Computed values

According to PET-OMat-S (machine-learned potential), Hg2GeSiAs4 in P1 has a formation enthalpy of 0.09 eV/atom.